According to hybrid DFT (HSE06), Ba3Sc2TaO9 in No. 164 has a calculated band gap of 0.00 eV.
According to hybrid DFT (HSE06), C38H12F10N4 in No. 2 has a calculated band gap of 1.97 eV.
According to hybrid DFT (HSE06), Rb3Sc2PuS6 in C2/m has a calculated band gap of 2.16 eV.
According to hybrid DFT (HSE06), C10H22Br2N2 in No. 15 has a calculated band gap of 6.22 eV.
According to r²SCAN+rVV10, In11Te16 in No. 115 has a calculated band gap of 0.00 eV.
At the DFT (r2SCAN) level, Na2Mn2VSe6 in No. 12 shows a calculated band gap of 0.00 eV.
According to hybrid DFT (HSE06), C18H34N4O10U in No. 2 has a calculated band gap of 3.65 eV.
According to GW (G0W0@r²SCAN), SrS3 in No. 113 has a calculated band gap of 3.17 eV.
At the hybrid DFT (HSE06) level, C6H11ClNO2Rh in No. 2 shows a calculated band gap of 4.18 eV.
According to hybrid DFT (HSE06), Cu3Mo2O9 in Pnma has a calculated band gap of 3.45 eV.
At the hybrid DFT (HSE06) level, In2GaAs3 in No. 119 shows a calculated band gap of 0.59 eV.
At the hybrid DFT (HSE06) level, KScCu2P2 in No. 164 shows a calculated band gap of 0.00 eV.
At the hybrid DFT (HSE06) level, CuCd(AsO4)(OH) in No. 62 shows a calculated band gap of 3.42 eV.
According to hybrid DFT (HSE06), CsSc(CO3)2 in No. 15 has a calculated band gap of 5.47 eV.
At the hybrid DFT (HSE06) level, Na3UF7 in No. 8 shows a calculated band gap of 3.57 eV.
At the hybrid DFT (HSE06) level, HgAl4O7 in No. 15 shows a calculated band gap of 3.89 eV.
According to hybrid DFT (HSE06), Sb(SH)S in No. 62 has a calculated band gap of 2.41 eV.
At the r²SCAN+rVV10 level, Cs2ThAt6 in No. 225 shows a calculated band gap of 2.98 eV.
According to hybrid DFT (HSE06), CeBrCl3 in No. 12 has a calculated band gap of 1.73 eV.
At the hybrid DFT (HSE06) level, SrMgVF6 in No. 163 shows a calculated band gap of 3.57 eV.
At the hybrid DFT (HSE06) level, CsPdPaSe3 in P21/m shows a calculated band gap of 0.27 eV.
At the hybrid DFT (HSE06) level, SrHgNpBr6 in No. 149 shows a calculated band gap of 0.97 eV.
According to hybrid DFT (HSE06), Tl3YPu2Se6 in No. 12 has a calculated band gap of 1.98 eV.
At the hybrid DFT (HSE06) level, K3Na(NO3)2 in No. 164 shows a calculated band gap of 3.01 eV.